Simulation summary

At the optB88-vdW level, trigonal Ni-Rh-Al compound NiRh2Al3 [P-3m1] shows an electronic DOS in a window of about ±0.2 eV centered on the Fermi energy of 0.604 states/eV per atom.
At the rVV10 level, CTe2 [Pbcn] (at 0.5 GPa) shows a V/N of 32 Å³ per atom.
According to r2SCAN, rhombohedral strontium aluminum oxide Sr3Al2O6 [R-3c] has an electron effective mass m* of 0.45 m_e.
At the PBEsol level, tetragonal silver selenide AgSe [I4/m] shows a V/N of 24 Å³ per atom.
At the SCAN+rVV10 level, HfTi2W2N5 [R3m] (remark: doubtful: it includes the strain energy of another functional's geometry) shows a formation energy of -1.2 eV atom⁻¹.
At the PBEsol level, stannite Cu2CdGeSe4 (under uniaxial strain of -2.4% in the [110] direction) shows a ΔE vs. the undeformed cell of 3.047 meV/atom and a σ_uniaxial (tensile > 0) of -1.690 GPa.
At the r2SCAN level, trigonal barium manganese iron oxide Ba3Mn2FeO9 [P3m1] (under biaxial strain of +1.5% in the (0001) plane) shows an out-of-plane strain ε_⊥ for the (0001) orientation of -0.310 %.
At the PBEsol level, tetragonal nickel carbide Ni2C [P42/mnm] shows a formation energy of 0.1 eV atom⁻¹.
At the LDA level, Pb2AlNbO6 [Fm-3m] (remark: doubtful: it includes the strain energy of another functional's geometry) shows a formation energy of -2.5 eV atom⁻¹.
According to LDA, monoclinic BiSbTe3 [Cc] (remark: doubtful: it includes the strain energy of another functional's geometry) has a formation energy of 0.0 eV atom⁻¹.
According to PBEsol, cubic manganese rhodium cobalt silicide MnRhCoSi [F-43m] (under biaxial strain of -2% in the (001) plane) has a V/N of 12 Å³ per atom.
According to PET-OMat-S+D3(BJ) (machine-learned potential), monoclinic bismuth tungsten oxide Bi2WO6 [C2/m] (under uniaxial strain of -4.5% in the [010] direction) has a ΔE vs. the undeformed cell of 29.39 meV/atom and a σ_uniaxial (tensile > 0) of -14.04 GPa.
According to vdW-DF3-opt2, orthorhombic W-Rh compound WRh [Amm2] has an electronic DOS in a window of about ±0.4 eV centered on the Fermi energy of 0.856 states/eV per atom.
According to r2SCAN, tetragonal strontium iron selenide SrFe2Se4 [I4/m] (+2.4% (001) biaxial strain, out-of-plane dimension fixed) has a total magnetic moment per atom of 0.9 μB per atom.
At the rSCAN level, orthorhombic niobium nitride NbN [Cmcm] shows an electronic DOS in a window of about ±0.4 eV centered on the Fermi energy of 0.308 states/eV per atom.
At the rev-vdW-DF2 level, MoSSe [Pm] shows a formation energy of -0.9 eV atom⁻¹.
According to PBEsol, CuAl2O4 spinel (under uniaxial strain of +0.5% in the [001] direction) has a total magnetic moment per atom of 0.1 μB per atom.
At the r2SCAN level, orthorhombic Fe3SiO [Cmcm] shows a V/N of 11 Å³ per atom.
According to HSE06, monoclinic MgHg3TeSe3 [Cm] has a calculated bandgap energy of 0.4 eV.
According to PBEsol, rhombohedral Li2Lu2Pd2SnSi [R3m] has a formation energy of -0.8 eV atom⁻¹.
According to r2SCAN+rVV10, trigonal Pb2In2S3Po2 [P-3m1] (under biaxial strain of +0.8% in the (0001) plane) (remark: doubtful: the gap is so narrow that the bands may be crossed or inverted) has a calculated minimum vertical band gap of 0.134 eV.
According to r2SCAN+rVV10, triclinic C12H4I4O2S4 [P-1] (under biaxial strain of -0.5% in the (100) plane) has a ΔE vs. the undeformed cell of 0.129 meV/atom and a half-trace of the in-plane stress tensor (compression negative) of -0.166 GPa.
According to PET-MAD-S 1.6 (machine-learned potential), orthorhombic zirconium titanium silicide ZrTiSi2 [Pmm2] (remark: without LO-TO splitting) has an ω_max(Γ) of 386 cm-1.
According to PBEsol, Mn2SiGe [P21] (-1.6% biaxial strain in the (001) plane) has an electronic DOS in a window of about ±0.2 eV centered on the Fermi energy of 0.684 states/eV per atom, a spin polarisation in the vicinity of the Fermi level of -41.17 %, a maximum site-projected spin moment of 1.044 Bohr magnetons, a ΔE vs. the undeformed cell of 8.691 meV/atom and a half-trace of the in-plane stress tensor (compression negative) of -7.335 GPa.